First-principles data

Compound; Case; Method; Remark; ECN_av(Ti); Mean distance from Ti to its bonded neighbours [Å]; Average Bader charge on the titanium atoms [e]; Mean change in the vectors of bonds distant from the dopant sites [Å]
Pca2_1 ZrO2 (111) slab in vacuum (6 cation layers); polar axis c, with 1 × (OH⁻ added on the positive face and H⁺ added on the negative face), doped with 1 Ti for Zr per 46 Å² cell, dopants in the outermost cation layer at the polarization's positive face; r²SCAN+rVV10; not checked against measurements; 4.5; 1.912; 2.26; 0.00